HISS predicts that Fe₂NiSn [P4/mmm, no. 123] has a magnetic moment of 1.59 μB/atom. DFT-PBEsol gives Mn₃Zn₁₁ [Immm, no. 71] (under biaxial strain of -2% in the (001) plane) a magnetic moment of 0.56 μB/atom. DFT-PBEsol gives FeCo2Ge [P4/mmm] a magnetic moment of 1.31 μB/atom. In experiments on FeCo2Ge (Heusler, Fm-3m), the saturation moment per atom is 1.48 μB. DFT-PBEsol gives Ba₂MnO₂SSeZn [P3m1, no. 156] (in the Sr₂MnZnO₂SeS lattice) a magnetic moment of 0.62 μB/atom. PBEsol+SOC gives NaCl-type neptunium nitride a magnetic moment of 1.11 μB/atom. Experimentally, it has a saturation moment per atom of 0.7 μB (NaCl type). PBEsol+SOC predicts that InPt₂U [I4/mmm, no. 139] has a magnetic moment of 0.00 μB/atom. AM05+SOC predicts that Cs2NaMnH6 [P-3m1] (+3% biaxial strain in the (0001) plane) has a magnetic moment of 0.20 μB/atom. DFT-r2SCAN gives Al₂MnO₆Ti [R3, no. 146] (remark: not the ground state) a magnetic moment of 0.50 μB/atom. DFT-PBEsol gives Cs2CrClBr5 [I4mm] (spins alternating (110) planes) a magnetic moment of 0.00 μB/atom. BEEF-vdW gives Co₃Ni₃Ru [R3m, no. 160] a magnetic moment of 0.94 μB/atom. DFT-PBEsol predicts that CoIr₂Ru [Pmmm, no. 47] (spin-parallel state) (remark: doubtful) has a magnetic moment of 0.26 μB/atom. r2SCAN+D3(BJ) predicts that chromium pentafluoride [C2/m, no. 12] (in the MoF₅ lattice) has a magnetic moment of 0.17 μB/atom. DFT-HSE06 gives Cu₃Ti₂ [P4/nmm, no. 129] (under biaxial strain of +3.6% in the (001) plane) a magnetic moment of 0.08 μB/atom. DFT (LDA) predicts that Ge₂MnVZr₂ [P-4m2, no. 115] has a magnetic moment of 0.17 μB/atom. DFT (LDA) predicts that Fe5Sn [P-3m1] (-4.5% biaxial strain in the (0001) plane) has a magnetic moment of 1.67 μB/atom. DFT-PBEsol predicts that CdNi₂Pd [P4/mmm, no. 123] has a magnetic moment of 0.25 μB/atom. PBEsol+SOC predicts that iron monostannide [P6/mmm, no. 191] has a magnetic moment of 0.85 μB/atom. BEEF-vdW predicts that Fe₅Ga₄Si [P4/mmm, no. 123] has a magnetic moment of 0.21 μB/atom. MN15-L predicts that CoPd [R-3m] has a magnetic moment of 1.12 μB/atom. In the lab, CoPd (Fm-3m) shows a saturation moment per atom of 1.16 μB (extrapolated to 0 K and infinite field, magnetic induction). DFT (LDA) gives Fe₃Ir [P4/mmm, no. 123] a magnetic moment of 2.18 μB/atom. v2-sregTM predicts that CoIr2Al2 [I4/mmm] has a magnetic moment of 0.52 μB/atom. DFT-r2SCAN predicts that BFe₆N₂ [P-31m, no. 162] (pressurized to 15 GPa) has a magnetic moment of 1.67 μB/atom. MS1 predicts that CrRh₆Sn [P4/mmm, no. 123] has a magnetic moment of 0.14 μB/atom. DFT-PBEsol gives GeMn₄Ru [Cmmm, no. 65] (remark: doubtful) a magnetic moment of 0.25 μB/atom.